1. Si_W in a-W36Si14N50, site average: PBEsol on r2SCAN geometries (remark: not checked against measurements; a learned potential made the glass; sites were chosen for an easy hop of the host's atom) binding energy to a neighboring W vacancy (positive = attractive) 0.32 eV
2. Pt2Si (I4/mmm), free-standing 1.83 nm thick (112) film, 9 atomic layers, 300 K, current along [1-10]: PBEsol + non-self-consistent spin-orbit coupling on rescaled r2SCAN geometries (remark: not checked against measurements) ballistic conductance per unit width 7.52 G₀/nm, ballistic conductance per unit area 0.319 ×10¹⁵ S/m², (G_bal/A)/(G_bal/A)_bulk 0.619, CRTA conductivity divided by the bulk value at identical τ 0.329
3. amorphous-state HfF4, ligand transfer F* + BBr3 → Br* + BFBr2, which hands Br to a top Hf atom (originally bonded to 6 F), in-plane supercell area: 1.39 nm2: HSE06-D3(BJ)//r2SCAN+rVV10 (remark: not checked against measurements; one site of one small amorphous model) energy of the deepest well located, relative to the separated reactants -1.01 eV, reaction energy from the most strongly bound state found to the separated products 0.47 eV
4. RuO4 adsorbed on the Al/Ru termination of RuAl(110): detailed balance with unit sticking on rev-vdW-DF2 (remark: this method missed its lab check on binding energies) log₁₀ of the desorption rate coefficient in s⁻¹ at 200 °C -49.8, log₁₀ of the desorption rate coefficient in s⁻¹ at 300 °C -38.1, log₁₀ of the desorption rate coefficient in s⁻¹ at 400 °C -29.9
5. reaction Ni(EtCp)2* → Ni(EtCp)* + (EtCp)* on Al/Ni-terminated NiAl(110) precovered with 1.8 CH3CH(CH2)CH3 per nm², periodic surface cell of 1.64 square nanometres: harmonic transition-state theory on r2SCAN+rVV10//rev-vdW-DF2 (remark: the same calculation in rev-vdW-DF2 missed its lab check on clean surfaces' barriers; DFT didn't follow the whole path; may be too fast, as any rise to the separated fragments isn't counted) log10 k_f(200 °C) in s⁻¹ 5.0, log10 k_f(300 °C) in s⁻¹ 6.5, log10 k_f(400 °C) in s⁻¹ 7.4, decadic logarithm of the reactive sticking coefficient at 300 °C in the absence of blocking by the layer -7.2
6. Zr(NMe2)4 adsorbed on bare α-quartz SiO2(0001), closed by siloxane bridges, coverage 0.70 per nm², intact: r2SCAN+rVV10 E_def(surface) 0.01 eV, energy cost of distorting the adsorbate from its free geometry to its adsorbed geometry 0.09 eV, interaction energy (E_int) of the distorted fragments, adsorbate and surface -0.72 eV, nonlocal dispersion component of E_ads -0.53 eV
7. SiH3Cl on NbSi2(10-12) with Si termination and an Cl precoverage of 9.1 per nm², periodic surface cell of 1.53 square nanometres: RPBE//rev-vdW-DF2 (remark: the same calculation in rev-vdW-DF2 missed its lab check on clean surfaces; the surface itself rearranges; the layer rearranges into a lower form than its reference; an adsorbed state may be short-lived; the layer has a lower arrangement that the search missed; the search may have missed a lower arrangement of the layer; may include a further rebuilding of the surface) adsorption energy ΔE_ads (exothermic negative) 0.16 eV
8. shorted MIM capacitor with a wurtzite Al0.67Sc0.33N(0001) dielectric and Pt(111) electrodes, 8 cation planes, zigzag-chain alloy, strained fcc platinum electrodes, atomically sharp interfaces, single domain, Al interlayer substituting the first metal plane of the top electrode, polarization pointing toward the top electrode: r2SCAN+rVV10 (remark: not checked against measurements; an electrode reconstructed) through-thickness electric field in the film (positive along P, negative against it) -2.2 MV/cm